{"compound": "CuInSe4Sn", "space_group": "I-4", "system": "evaluated at temperature T = 600 K", "method": "r2SCAN+rVV10", "median mean free path of heat carriers [nm]": 30, "v_median of heat-carrying phonons [km s⁻¹]": 1.8, "median lifetime of heat-carrying phonons [ps]": 16}
{"compound": "GaO6Sc3", "space_group": "R-3", "method": "r2SCAN", "thermal expansion coefficient along the a axis at room temperature [10⁻⁶/K]": 7.3, "αb (300 K) [10⁻⁶/K]": 7.3, "axial thermal expansivity αc at room temperature [10⁻⁶/K]": 5.7}
{"compound": "FeO6Si2Zn", "space_group": "C2/c", "method": "r2SCAN+U and HSE06", "static k value": 7.2}
{"compound": "Au2BaS2", "space_group": "I41/amd", "method": "r2SCAN+rVV10", "elastic compliance sum S11 + S12 at 0 K [1/TPa]": 15.4, "0 K compliance matrix element S13 [1/TPa]": -4.46, "0 K compliance matrix element S33 [1/TPa]": 12.0}